First-principles data

We ran DFT-r2SCAN on Er_Ba in rhombohedral BaTiO3 and found that its number of unpaired electrons outside 4f shells in charge state +1 is 0.0 and its number of unpaired electrons outside 4f shells in charge state 0 is 1.